DFT results

PdPtB (Fdd2) by PET-MAD-S 1.6 (machine-learned potential) → volume 13 Å³ per atom